Within optB88-vdW//rev-vdW-DF2, HCOOH(a) → HCO(a) + OH(a) on bromine-precovered molybdenum (321) at 6.3 Br nm⁻² (1.11 nm² cell) (remark: the same calculation in rev-vdW-DF2 missed its lab check on clean surfaces' barriers; any barrier to entering the layer is left out) is found to have a transition-state energy referenced to the vapour-phase reactant of -0.65 eV.
Within rev-vdW-DF2, the reaction RhCp(CO)2* → Rh(cyclo[CCHCHCHCH])(CO)2* + H* on Rh(100) (remark: this method missed its lab check) is found to have a transition-state energy referenced to the vapour-phase reactant of -3.62 eV.
the decomposition of adsorbed Ti(CH3)Cl3 to adsorbed Ti(CH3)Cl2 and adsorbed Cl on silicon-terminated C54 TiSi2(111) with 5.9 preadsorbed iodine atoms per square nanometer (1.36 nm² cell) was studied in r²SCAN+rVV10//rev-vdW-DF2 (remark: the same calculation in rev-vdW-DF2 missed its lab check on clean surfaces' barriers; the layer has a lower arrangement that the search missed; any barrier to entering the layer is left out), where its transition-state energy referenced to the vapour-phase reactant equals -0.10 eV.
the reaction Ru(acac)2(CO)2* → Ru(acac)2(CO)* + CO* on Ru(0001) precovered with 7.5 O per nm² (1.59 nm² cell, acac: acetylacetonate) was studied in RPBE//rev-vdW-DF2 (remark: any barrier to entering the layer is left out), where its transition-state energy referenced to the vapour-phase reactant equals 2.16 eV.
the reaction Ir(C2H4)2(Cp)* → Ir(cyclo[CCHCHCHCH])(C2H4)2* + H* on Ir(111) precovered with 3.7 NH per nm² (1.61 nm² cell) was studied in optB88-vdW//rev-vdW-DF2 (remark: the same calculation in rev-vdW-DF2 missed its lab check on clean surfaces' barriers; the layer has a lower arrangement that the search missed; the layer rearranges into a lower form than its reference; the search may have missed a lower arrangement of the layer; any barrier to entering the layer is left out), where its transition-state energy referenced to the vapour-phase reactant equals -0.63 eV.
the reaction Ni(Me-amd)2* → Ni(CH3NC(CH3)NCH2)(Me-amd)* + H* on Al/Ni-terminated NiAl(110) precovered with 2.4 Me-amd per nm² (1.64 nm² cell, Me-amd: N,N'-dimethylacetamidinate) was studied in r²SCAN+rVV10//rev-vdW-DF2 (remark: the same calculation in rev-vdW-DF2 missed its lab check on clean surfaces' barriers; any barrier to entering the layer is left out), where its transition-state energy referenced to the vapour-phase reactant equals -0.89 eV.
Cl loss from Si2Cl6* to give SiCl2SiCl3* and Cl* on the Si-terminated (111) facet of NiSi2 already carrying 15.6 Si adatoms per nm² (1.15 nm² cell) was studied in RPBE//rev-vdW-DF2, where its transition-state energy referenced to the vapour-phase reactant equals 1.51 eV.